[r²SCAN] Ti2WMoC3 [Cm]: mean Bader charge (Ti) = 1.66 e, mean Bader charge (W) = 0.99 e, mean Bader charge (Mo) = 0.91 e, mean Bader charge (C) = -1.74 e
[r²SCAN] Y3Mg3CuSn2 [P-62m]: mean Bader charge (Y) = 1.53 e, mean Bader charge (Mg) = 1.36 e, mean Bader charge (Cu) = -3.41 e, mean Bader charge (Sn) = -2.63 e
[r2SCAN+rVV10] CH7CuN9 [C2/c]: mean Bader charge (Cu) = 1.16 e, mean Bader charge (C) = 1.08 e, mean Bader charge (N) = -0.56 e, mean Bader charge (H) = 0.40 e
[r2SCAN+U] Bi2MnIrO8 [Cmmm]: mean Bader charge (Bi) = 2.34 e, mean Bader charge (Mn) = 1.82 e, mean Bader charge (Ir) = 2.03 e, mean Bader charge (O) = -1.07 e
[r²SCAN] Nb4Ir5Ga [Pmmm]: mean Bader charge (Nb) = 1.28 e, mean Bader charge (Ir) = -1.14 e, mean Bader charge (Ga) = 0.57 e
[r²SCAN] NaCa2Al2(PO4)2(OH)F4·2H2O [P21/m]: mean Bader charge (F) = -0.88 e
[r2SCAN+U] KCuAlF6 [Pnma]: mean Bader charge (K) = 0.92 e, mean Bader charge (Cu) = 1.47 e, mean Bader charge (Al) = 2.64 e, mean Bader charge (F) = -0.84 e
[r2SCAN+rVV10] Sr3P4 [Fdd2]: mean Bader charge (Sr) = 1.42 e, mean Bader charge (P) = -1.07 e